Ba$_{8}$RhPtAg$_{2}$ (P2/m, no. 10), neutral silver vacancy (V$_{\mathrm{Ag}}$), 24-atom cell
functional: HSE
mean density of states in a window of roughly ±0.4 eV centred on E$_{F}$: 0.564 states/eV per atom

Y$_{2}$Pd$_{6}$B (Fm$\bar{3}$m, no. 225)
functional: GGA-PBEsol
mean density of states in a window of roughly ±0.4 eV centred on E$_{F}$: 0.415 states/eV per atom

Ag$_{9}$Al$_{2}$Sn (P4/mmm, no. 123), neutral tin-on-aluminum antisite (Sn$_{\mathrm{Al}}$), 24-atom cell
functional: r²SCAN
mean outward relaxation of the nearest neighbours around the defect: 0.052 Å
maximum host-atom displacement Δr$_{max}$: 0.083 Å

spinel Sc$_{2}$MnS$_{4}$, neutral sulfur vacancy (V$_{\mathrm{S}}$), 28-atom cell
functional: r²SCAN+rVV10
remark: not the ground state; doubtful: the moment doesn't fit the electron count, so bands are partly filled on this k-mesh
cell spin magnetic moment: 18.35 μB
largest local magnetic moment (spin contribution): 4.316 μB

InGa$_{5}$N$_{6}$ (C2, no. 5)
functional: GGA-PBEsol
average volume per atom: 12 Å3/atom

ScRhPtSn (I$\bar{4}$m2, no. 119), substitutional iron impurity at the rhodium site (Fe$_{\mathrm{Rh}}$), 1 in 8
functional: r²SCAN+rVV10
substitution energy: 2.0 eV

AuGa$_{5}$Te$_{8}$ (P$\bar{4}$2m, no. 111), neutral gallium-on-tellurium antisite (Ga$_{\mathrm{Te}}$) (next to 1 Au and 2 Ga), 28-atom cell
functional: GGA-PBEsol
mean outward relaxation of the nearest neighbours around the defect: -0.025 Å
maximum host-atom displacement Δr$_{max}$: 0.151 Å

CsMgInAs$_{2}$ (C2/m, no. 12), neutral cesium vacancy (V$_{\mathrm{Cs}}$), 30-atom cell, from the pure elements
functional: LDA
remark: doubtful: it includes the strain energy of another functional's geometry
ΔE$_{f}$: 2.7 eV

AgCd2GaS4 (Pmn21), Pt substituting for Ag, 1 in 4
functional: GGA-PBEsol
substitution energy: 1.6 eV

Ag$_{2}$Ga$_{2}$SSe$_{3}$ (C2, no. 5)
functional: GAM
remark: doubtful: it includes the strain energy of another functional's geometry
ΔH$_{f}$: -0.4 eV/atom

Pd$_{2}$NiAu(110) slab (P4/mmm, no. 123), 3.9 Å film
functional: r²SCAN
remark: doubtful: the run may have ended in a false, metastable or unconverged electronic or spin state
mean density of states in a window of roughly ±0.2 eV centred on E$_{F}$: 0.975 states/eV per atom
degree of spin polarisation around E$_{F}$: -65.66 %
largest local magnetic moment (spin contribution): 1.178 μB

eta-carbide Nb$_{3}$Cr$_{3}$C, substitutional vanadium impurity at the chromium site (6-fold site), 1 in 12
functional: HSE
substitution energy: -1.3 eV

Ta4CoP (P4/mcc)
functional: HSE
mean density of states in a window of roughly ±0.4 eV centred on E$_{F}$: 0.428 states/eV per atom

Ti$_{3}$Rh (Cmcm, no. 63)
functional: GGA-PBEsol
mean density of states in a window of roughly ±0.4 eV centred on E$_{F}$: 1.034 states/eV per atom

Rb$_{2}$InBiBr$_{4}$Cl$_{2}$ (P1, no. 1)
functional: PET-MAD-S 1.6 (machine-learned potential)
ΔH$_{f}$: -1.5 eV/atom

Ge$_{2}$Si (P2$_{1}$, no. 4), neutral lithium interstitial defect (Li$_{\mathrm{i}}$), 24-atom cell
functional: MS2
calculated highest occupied to lowest unoccupied eigenvalue gap: 0.000 eV

RhAl$_{3}$ (P4$_{2}$/mnm, no. 136)
functional: LAK
mean density of states in a window of roughly ±0.4 eV centred on E$_{F}$: 0.202 states/eV per atom

YRh2Zn4 (P42/mnm)
functional: BEEF-vdW
mean density of states in a window of roughly ±0.4 eV centred on E$_{F}$: 0.439 states/eV per atom

orthorhombic-I HfO$_{2}$(010) slab, 15.0 Å film
functional: r²SCAN+SOC
EA: 3.1 eV
lab value: HfO2 (phase not stated): electron affinity = 2.5 eV

Mo2NbReS8 (Pmm2), fluorine substituting for sulfur (next to 1 Mo and 2 Nb), site fraction 1/16
functional: r²SCAN+D3(BJ)-ATM
mean density of states in a window of roughly ±0.4 eV centred on E$_{F}$: 0.309 states/eV per atom

Ruddlesden-Popper Sr$_{3}$Fe$_{2}$O$_{6}$(101) slab (I4/mmm, no. 139), 7.5 Å film
functional: AM05
remark: not the ground state
vacuum work function: 3.2 eV

CaPt2 (P63/mmc), neutral B interstitial, 36-atom cell, Pt-rich
functional: PET-OMat-S (machine-learned potential)
ΔE$_{f}$: 0.7 eV

MgIrZn, (110)-oriented film, about 9 Å thick, with In for the outermost Mg
functional: r²SCAN-L
mean density of states in a window of roughly ±0.2 eV centred on E$_{F}$: 0.549 states/eV per atom

RbTlS$_{5}$ (Cm, no. 8), neutral sulfur vacancy (V$_{\mathrm{S}}$) (site 1 of 3), 28-atom cell
functional: r²SCAN
calculated largest gap near E$_{F}$: 1.710 eV
calculated highest occupied to lowest unoccupied eigenvalue gap: 1.710 eV